First-principles data

[LDA on r²SCAN+rVV10 geometries] polar o-phase (Pca21) Hf0.5Zr0.5O2 (111) film with 5 layers of metal ions and vacuum on both sides, polar axis: c, cation order: alternating Hf/Zr planes, biaxial strain: -1.5%, adsorbates: none (remark: not checked against measurements): E_rel of the parent bulk at equal strain (ref. unstrained bulk m-phase, P21/c) = 40.3 meV per cation, vacuum level (VL) offset of the +P face with respect to the −P face = -1.98 eV
[r²SCAN on r²SCAN+rVV10 geometries] free-standing (100) slab of antipolar orthorhombic (Pbca) HfO2 with 6 cation layers, indexed with a = 10.0 Å, b = 5.2 Å, c = 5.0 Å, clean slab biaxially strained by -3% (remark: not checked against measurements): E_rel of the parent bulk at equal strain (ref. unstrained bulk m-phase, P21/c) = 144.5 meV per cation
[HSE06 on r²SCAN+rVV10 geometries] free-standing (112) slab of tetragonal (P42/nmc) ZrO2 with 8 cation layers, indexed with a = 3.6 Å, b = 3.6 Å, c = 5.2 Å, clean slab biaxially strained by -3% (remark: not checked against measurements): E_rel of the parent bulk at equal strain (ref. unstrained bulk m-phase, P21/c) = 149.9 meV per cation